DFT results

crystal, space group, case, functional, valence band maximum below the vacuum level [eV], experimental value
HgGa4As4Se, No. 160, (11-20) face, r2SCAN+rVV10, 5.33, -
LiAgCl4, No. 15, (100) face, r2SCAN+rVV10, 7.99, -
2H-WSe2, -, (0001) face, r2SCAN+rVV10, 5.22, "ionisation energy = 5.3 eV ((0001) face, photoemission)"
La2SeS2, P-3m1, (0001) surface, DFT-r2SCAN, 6.32, -